{"formula": "Ba3In2Ge2Br2", "sg": "P63/mmc", "xc": "r2SCAN+rVV10", "bulk modulus [GPa]": 24}